{"formula": "Nb3Rh", "sg": "Pm-3n", "case": "Hf substituting for Nb, 1 in 24", "xc": "N12", "remark": "doubtful: it includes the strain energy of another functional's geometry", "energy of substitution [eV]": -0.22}
{"formula": "Ba2HfOS3", "sg": "Immm", "case": "P substituting for S (next to 1 Hf), 1 in 15", "xc": "hybrid DFT (HSE06)", "remark": "doubtful: it includes the strain energy of another functional's geometry", "energy of substitution [eV]": 3.07}
{"formula": "Pb7S2Se3Te2", "sg": "P-1, #2", "case": "substitutional iodine impurity at the selenium site (site 1 of 2), site fraction 1/6", "xc": "rev-vdW-DF2", "remark": "doubtful: it includes the strain energy of another functional's geometry", "energy of substitution [eV]": 0.32}
{"formula": "Ca4IrO6", "sg": "R-3c, #167", "case": "substitutional bismuth impurity at the iridium site, site fraction 1/4", "xc": "DFT (r2SCAN)", "remark": "doubtful", "energy of substitution [eV]": 0.76}
{"formula": "ordered HfSn0.5Ge0.5O4", "sg": "Cmm2, #35", "case": "substitutional lead impurity at the tin site, site fraction 1/4", "xc": "hybrid DFT (HSE06)", "energy of substitution [eV]": 2.97}
{"formula": "D022 VAl3", "sg": "I4/mmm", "case": "Hf substituting for Al (site 2 of 2), 1 in 27", "xc": "r²SCAN+SOC", "energy of substitution [eV]": 1.46}
{"formula": "Mn2AlB2 MAB phase", "case": "substitutional palladium impurity at the aluminum site, site fraction 1/5", "xc": "r²SCAN+rVV10", "remark": "doubtful: it includes the strain energy of another functional's geometry", "energy of substitution [eV]": -0.02}
{"formula": "Ga2Al6N7P", "sg": "P3m1, #156", "case": "substitutional lead impurity at the aluminum site (site 6 of 6), site fraction 1/18", "xc": "hybrid DFT (HSE06)", "remark": "doubtful: it includes the strain energy of another functional's geometry", "energy of substitution [eV]": 5.49}
{"formula": "Ti3Nb2VN6", "sg": "Pmm2, #25", "case": "substitutional bismuth impurity at the niobium site (site 1 of 2), site fraction 1/8", "xc": "PET-OMat-S (machine-learned potential)", "energy of substitution [eV]": 6.25}
{"formula": "CdHg2Se2Te", "sg": "Cm", "case": "Br substituting for Te, 1 in 6", "xc": "DFT (r2SCAN)", "remark": "doubtful", "energy of substitution [eV]": -0.30}
{"formula": "TaNbCAs", "sg": "P-6m2", "case": "Ga substituting for As (next to 6 Nb), 1 in 8", "xc": "SevenNet-0 (machine-learned potential)", "energy of substitution [eV]": 0.55}
{"formula": "Ge7S2Se2Te3", "sg": "Cm, #8", "case": "substitutional tin impurity at the germanium site (site 6 of 7), site fraction 1/28", "xc": "DFT (r2SCAN)", "energy of substitution [eV]": -0.35}
{"formula": "MgPt5Pd2", "sg": "C2/m, #12", "case": "substitutional silver impurity at the palladium site, site fraction 1/8", "xc": "hybrid DFT (HSE06)", "energy of substitution [eV]": 0.20}
{"formula": "Li5AuO4", "sg": "C2/m, #12", "case": "substitutional sulfur impurity at the oxygen site, site fraction 1/16", "xc": "r²SCAN+rVV10", "energy of substitution [eV]": 2.47}
{"formula": "stannite-type Cu2HgSnTe4", "case": "substitutional beryllium impurity at the copper site, site fraction 1/8", "xc": "DFT (r2SCAN)", "energy of substitution [eV]": 0.16}
{"formula": "stannite Cu2HgGeS4", "sg": "I-42m, #121", "case": "substitutional arsenic impurity at the mercury site, site fraction 1/4", "xc": "hybrid DFT (HSE06)", "remark": "doubtful: it includes the strain energy of another functional's geometry", "energy of substitution [eV]": 2.10}